DFT results

| Compound | Space group | Theory | Remark | Energy relative to the Pmmn structure [meV/atom] |
|---|---|---|---|---|
| ordered Hf₀.₅Zr₀.₅O₂ | Cmmm | optB88-vdW | doubtful: it includes the strain energy of another functional's geometry | 12.89 |
| Ni₃Sb | P6₃/mmc | LAK | doubtful: it includes the strain energy of another functional's geometry | 18.63 |